Within DFT-r2SCAN, the bcc-Mo(110)/fcc-Cu(111) interface at an interfacial F coverage of 7.8 atoms nm⁻² (listed from the bottom up, matched at 11:14 surface cells, strained by up to 1.7%, each crystal's close-packed rows turned from the last one's by 4°) (remark: an idealized interface) is found to have a net Bader charge per unit area of the F of -5.6 e/nm². the bcc Mo(110) / 7.2 F atoms per nm² / hcp Ru(0001) junction (listed from the bottom up, matched at 14:15 surface cells, strained by up to 1.4%, each crystal's close-packed rows turned from the last one's by 11°) was studied in DFT-r2SCAN (remark: an idealized interface), where its net Bader charge per unit area of the F equals -5.2 e/nm². the C11b MoSi2(110) homojunction with an interfacial fluorine coverage of 11.3 atoms/nm² (listed from the bottom up, close-packed rows parallel) was studied in DFT-r2SCAN (remark: an idealized interface), where its net Bader charge per unit area of the F equals -10.1 e/nm². the fcc Ir(111) / 12.1 F atoms per nm² / fcc Ir(111) junction (listed from the bottom up, close-packed rows parallel, the two leads twinned) was studied in DFT-r2SCAN (remark: an idealized interface), where its net Bader charge per unit area of the F equals -7.6 e/nm².